Calculated properties

Task: estimate the DFT (r2SCAN) result for monoclinic potassium gallium sulfate (C2/m, monoclinic).
Answer: highest phonon frequency 1300 cm-1, highest longitudinal phonon frequency at gamma 1299 cm-1, mean phonon frequency 494 cm-1, Debye temperature of the mean phonon frequency 948 K, widest phonon gap 299 cm-1 and zero point energy 91.9 meV/atom

Q: What does r²SCAN+U give for triclinic barium vanadium fluoride (BaVF₆) (P-1, triclinic)?
A: The highest phonon frequency is 703 cm-1, the highest longitudinal phonon frequency at gamma is 703 cm-1, the mean phonon frequency is 268 cm-1, the Debye temperature of the mean phonon frequency is 514 K, the widest phonon gap is 52 cm-1 and the zero point energy is 49.8 meV/atom.